First-principles data

We ran DFT-r2SCAN on LaMg₆Zn₂ [P4/mmm, tetragonal] and found that its magnetic moment per atom is 0.0 Bohr magnetons per atom.
When Ca₃CdO₄ [Cmmm, orthorhombic] (start: HSE06) is calculated with GW (G0W0@HSE06), the calculated electronic band gap is 5.1 eV.
We ran r²SCAN+rVV10 on the (0001) surface of Zn2P2S6 [R-3] and found that its semilocal EA is 3.82 eV and its semi-local DFT ionization potential (IP) is 6.36 eV.
When the (110) surface plane of NiSb₂O₄ [P4₂/mbc, tetragonal] is calculated with r²SCAN+U+rVV10, the semilocal EA is 4.27 eV and the semi-local DFT ionization potential (IP) is 6.59 eV.